First-principles data

1. TaNi2 in I4/mmm, tetragonal: GGA-PBEsol lowest ω_opt(Γ) (< 0 if imaginary) 176.6 cm-1
2. ordered Si0.625Ge0.375 in P-43m, cubic: GFN1-xTB (tight binding) atomic volume 23 Å³/atom